Simulation summary

formula & space group & theory & remark & result \\
\hline
WTi$_3$Si$_2$Ge$_2$ & Pm & MACE-MPA-0 (machine-learned potential) & doubtful: it relaxed to a cell whose proportions differ from the given one's by over 8% & shear modulus (Hill average) 37.46 GPa; Young's modulus (Hill average) 102.6 GPa; Poisson's ratio (Hill average) 0.369; longitudinal speed of sound in a polycrystal 5.070 km/s; transverse speed of sound in a polycrystal 2.309 km/s; elastic Debye temperature 310.0 K \\
In$_4$AsSb$_3$ & P-43m & PBEsol & - & shear modulus (Hill average) 21.12 GPa; Young's modulus (Hill average) 54.86 GPa; elastic constant C11 64.32 GPa; elastic constant C12 35.96 GPa; elastic constant C44 27.59 GPa \\
InGa$_3$AlSb$_5$ & Imm2 & SevenNet-0 (machine-learned potential) & - & shear modulus (Hill average) 14.90 GPa; Young's modulus (Hill average) 39.89 GPa; Poisson's ratio (Hill average) 0.339; Vickers hardness (empirical estimate) 2.250 GPa; longitudinal speed of sound in a polycrystal 3.469 km/s; transverse speed of sound in a polycrystal 1.712 km/s \\
HgMnTe$_2$ & P-3m1 & PET-OMat-S (machine-learned potential) & - & shear modulus (Hill average) 4.75 GPa; Young's modulus (Hill average) 12.32 GPa; elastic constant C11 31.41 GPa; elastic constant C12 3.91 GPa; elastic constant C13 6.58 GPa; elastic constant C33 8.89 GPa \\